First-principles data

PBE+D3(BJ) gives a sheet of BiSbTe3 (R3m) (2 layers) a directional harmonic mean hole mass ⟨1/m$_h$*⟩⁻¹ of 0.229 m0.

PBEsol+D3(BJ) gives Al4As3P (P-43m) an electron effective mass m* of 0.29 m0.

AM05 gives a neutral C$_\text{i}$ center in CGe$_3$ (P6$_3$mc) (32 atoms per supercell) a DOS near E$_F$ (about ±0.4 eV) of 0.222 states/eV per atom.

r²SCAN predicts that Al3InGa2N6 (P1) has a computed band gap of 2.68 eV.

GGA-PBEsol gives a neutral V$_\text{Sc}$ center in GaN$_8$Sc$_4$Y$_3$ (Pmmm) (32 atoms per supercell) a mean radial displacement of the defect's first coordination shell (positive outward) of 0.207 Å and a displacement d$_{max}$ of the most displaced host atom of 0.311 Å.

GGA-PBEsol gives a Te$_\text{Br}$ center in BrCrLiP (P3m1) (on 1 of 9 sublattice sites) a net spin magnetisation per cell of 26 μB and a max. atomic spin moment m$_s$ of 2.913 μB.

r²SCAN gives a (11-20)-oriented GaIn$_2$Sb$_3$ surface (P3m1) (thickness t = 4.5 Å) (remark: doubtful: it includes the strain energy of another functional's geometry) a surface energy γ of 0.37 J m⁻².

DFT-LDA predicts that a (11-20)-oriented MgS$_5$Zn$_4$ surface (R3m) (thickness t = 7.6 Å) has an average nearest-neighbor distance of 2.260 Å, a slab thickness d between the centres of the outermost atoms of 6.282 Å and a shortest interatomic distance of 2.224 Å.

EAM (force field) predicts that a (0001)-oriented 2H-Ag surface (thickness t = 9.5 Å) has a surface energy γ of 0.85 J m⁻². Experiment gives Ag (Fm-3m) a mean surface energy of 1.14 J/m².

DFT-LDA gives an atomically thin sheet of BrClN$_2$Ti$_2$ (R3m) (number of layers: 2) (remark: doubtful) an electron affinity of 5.16 eV.

GGA-PBEsol predicts that a (11-20)-oriented 2H-AlP surface (thickness t = 7.7 Å) has a computed band gap of 1.80 eV. As measured, bulk AlP (zincblende, F-43m) has a band gap of 2.45 eV (298 K, indirect).

MACE-MPA-0 (machine-learned potential) gives the (10-10) surface of TiMoN2 (P-3m1) (4.9 Å film) a surface energy γ of 1.54 J m⁻².

HSE06@PBE gives Al$_4$As$_3$In$_2$P$_3$ (Cm) a computed widest band gap in the vicinity of the Fermi level of 2.129 eV and a computed energy gap between occupied and unoccupied states of 2.129 eV.

GGA-PBEsol predicts that a neutral V$_\text{As}$ center (next to 1 Al and 3 Ga) in AlAs$_3$Ga$_2$ (Cm) (30 atoms per supercell) has a mean radial displacement of the defect's first coordination shell (positive outward) of -0.281 Å and a displacement d$_{max}$ of the most displaced host atom of 0.393 Å.

GGA-PBE predicts that PdTe$_2$ (Pa-3) has a formation energy from the elements of -0.29 eV atom⁻¹. Experiment gives PdTe2 (P-3m1) a formation enthalpy of -75.75 kJ/mol, or -0.2617 eV/atom (298.15 K, solution calorimetry).

GGA-PBEsol predicts that a (010)-oriented C$_3$NbTa$_2$ surface (Immm) (thickness t = 4.4 Å) has a work function of 3.42 eV.

GGA-PBE predicts that Li3Mg2 (C2/m) has a cell volume per atom of 20.7 Å³/atom.

GGA-PBEsol gives a (010)-oriented VW surface (Cmmm) (thickness t = 11.0 Å) an average nearest-neighbor distance of 2.613 Å, a slab thickness d between the centres of the outermost atoms of 8.736 Å and a shortest interatomic distance of 2.592 Å.

DFT-LDA gives a Zr$_\text{Sn}$ center in S$_3$SeSnTi (P3m1) (on 1 of 4 sublattice sites) a substitutional energy of -3.08 eV.

GGA-PBE predicts that a neutral V$_\text{Hg}$ center in BaHg (Pm-3m) (Hg-rich case, periodic cell with 32 atoms) has an E$_{form}$ of 1.25 eV.

HSE06@PBE predicts that Br$_4$CaSr (R-3m) has a computed band gap of 5.08 eV.

rev-vdW-DF2 predicts that a neutral V$_\text{S}$ center (site 4 of 4) in Mo$_3$S$_8$Ti (P-6m2) (36 atoms per supercell) has a DOS near E$_F$ (about ±0.4 eV) of 0.204 states/eV per atom.

r²SCAN gives the (11-20) surface of InGaP2 (P3m1) (4.0 Å film) an electron affinity of 3.71 eV.

GGA-PBE gives a (001) slab of HNi (approx. thickness 9 Å, V instead of the outermost Ni) a thickness between the outermost atoms of 9.073 Å and a d$_{NN}$ between a substituted site and the rest of the film of 1.971 Å.